Task: estimate the PET-OMat-S (machine-learned potential) result for a Va_Ga^0 center (next to 4 Sb) in rhombohedral ordered Ga0.5Al0.5As0.25Sb0.75 (R3m, No. 160) (32-atom host supercell, chemical potentials taken from the elemental phases).
Answer: E_f 2.0 eV

Q: What does r2SCAN give for a neutral N vacancy (next to 2 Si) in Hf3Si3N8 (R3) (28-atom cell)?
A: The cell spin magnetic moment is 1 μB and the maximum site-projected spin moment is 0.112 μB.

Q: What does PBE give for a Va_Zr^0 center in monoclinic ordered Hf0.5Zr0.5O2 (Pc, No. 7) (supercell size: 24 atoms) (remark: doubtful)?
A: The cell spin magnetic moment is 4 μB and the maximum site-projected spin moment is 0.727 μB.

Measurements on SiO2 (amorphous) find a mean surface energy of 0.259 J/m² (296 K, surface enthalpy, dried precipitated silica gel, heat of solution calorimetry).
Task: estimate the rigid-ion Morse (force field) result for a (110) slab of tetragonal silica (I-4, No. 82) (18.8-Å-thick slab) (remark: doubtful).
Answer: surface energy per unit area 1.8 J m-2